Task: estimate the PBE0 result for CaFe2O4-type strontium indate (ε_biax = +1.6% in the (001) plane).
Answer: calculated bandgap energy 4.02 eV
Experimentally, unstrained SrIn2O4 (tunnel structure, Pnma) has a band gap of 3.6 eV.

Q: What does r²SCAN give for rhombohedral Ti2Pt2GeSi (No. 160) (ε_biax = -3% in the (0001) plane)?
A: The lowest zone-center optical phonon frequency (negative if imaginary) is 64.80 1/cm, the ⟨ε∞⟩ is 16.79 and the mean long-wavelength refractive index is 4.098.

Q: What does HSE06 give for tetragonal EuY2O4I (No. 123)?
A: The E_form is -3.11 eV per atom.

Task: estimate the HSE06 result for orthorhombic Ta3W6NbMo2 (No. 71).
Answer: density of states within about 0.4 eV of the Fermi energy 0.414 states/eV per atom, highest Gamma-point phonon wavenumber of the calculated cell 264.5 1/cm and energy relative to the composition-weighted average of TaW2Mo and TaW2Nb in their Immm forms -5.259 meV/atom

Task: estimate the r²SCAN result for tetragonal CaCu2AlS4 (No. 121) (fixed CaAg2AlS4 cell).
Answer: mean nearest-neighbour (NN) spacing 2.430 Å and average of the 4 shortest interatomic distances from the Cu site 2.520 Å

Q: What does PBEsol give for tetragonal Mg3BN3 (magnesium boron nitride) (No. 123) (under 5 GPa)?
A: The bulk elastic modulus is 138 GPa.

Q: What does HSEsol+SOC give for tetragonal Ru3CuAl2 (No. 123)?
A: The density of states within about 0.2 eV of the Fermi energy is 0.779 states/eV per atom.

Task: estimate the PBEsol result for cubic mercury(II) fluoride.
Answer: highest Gamma-point phonon wavenumber of the calculated cell 363.8 1/cm